DFT results

compound, symmetry, system, theory, remark, result
monoclinic Mg3La4O9, "Cc, #9", -, HSE06, -, calculated energy gap 4.67 eV
rock-salt zirconium(IV) carbide, -, dilute Re dopant, r2SCAN, -, dissolution energy of rhenium 1.21 eV; Re dissolution enthalpy under solute-saturated conditions 1.34 eV; change in supercell volume due to one Re atom -8.7 Å³
BaGeSi3O9, P-6c2, -, r2SCAN, -, modulus of rigidity 70 GPa; elastic modulus 180 GPa
monoclinic Sn3Hg2Se8, "C2/m, #12", -, HSE06, -, calculated direct gap Eg^dir 0.92 eV
orthorhombic ZnV3, "Cmmm, #65", -, r2SCAN, -, bulk modulus 123 GPa
KBaNbS4, Pnma, -, r2SCAN+rVV10, -, magnetic moment per atom 0.00 μB per atom
trigonal Hf2GdN3 (10-12) surface, "P-3m1, #164", -, r2SCAN, -, surface energy 1.51 J/m2
monoclinic CdHg2Te3, "Cc, #9", interstitial Cu, a hydrogen-like model (on r2SCAN+rVV10's band mass), a hydrogen-like estimate, "donor transition level below the conduction band minimum 0.00 eV; deepest defect transition level, from the nearer of the VBM and CBM 0.00 eV"
tetragonal Hf5Si4, "P4_12_12, #92", -, r2SCAN, -, adsorption energy E_ads of H at the r2SCAN level -1.37 eV
hexagonal BiLiNa, "P-62m, #189", -, r2SCAN+rVV10, -, magnetic moment per atom 0.00 μB per atom
hexagonal La3Ba2Si7, "P-62m, #189", -, r2SCAN, -, modulus of rigidity 32 GPa; elastic modulus 81 GPa
Eu2H3I, P-3m1, -, r2SCAN+rVV10, the magnetic order is undecided, largest local moment 6.66 μ_B; magnetisation μ0M 1.51 T; magnetic energy difference ΔE = E_other − EFM (lowest-energy other order) 1 meV per magnetic atom